crystal	space group	system	functional	remark	result
ordered InP0.75As0.25	P-4m2	-	AM05	without LO-TO splitting	top zone-centre optical mode 323 1/cm
CdZn3S2Se2	P3m1	under 6 GPa	PET-OMAD-S (machine-learned potential)	-	V/N 20.4 Å3/atom
CdSnTe2	P4mm	-	rev-vdW-DF2	-	ρ_calc 6.306 g/cm3; mean nearest-neighbour distance 2.968 Å; a-axis lattice constant 5.611 Å; average nearest-neighbor distance at the 4-coordinate Te site 3.035 Å
GaBNP	P3m1	at 1 GPa	rev-vdW-DF2	-	V/N 13.0 Å3/atom
Sc2TiSiO7	Cm	-0.5% [100] uniaxial strain	MACE-MPA-0 (machine-learned potential)	-	E(ε) − E(0) 0.204 meV/atom; uniaxial stress (tension positive) -1.036 GPa
In4Ga4SSe7	P3m1	-	r2SCAN meta-GGA	doubtful: it includes the strain energy of another functional's geometry	ΔHf -0.67 eV per atom
FeTi2S2Se2	C2/m	-	GFN1-xTB (tight binding)	doubtful: it relaxed to a cell whose proportions differ from the given one's by over 8%	density of electronic states g(E) within roughly 0.2 eV on either side of the Fermi level 2.069 states/eV per atom
WRu2	P-3m1	-	DFT (PBE)	-	ΘD (elastic) 326.5 K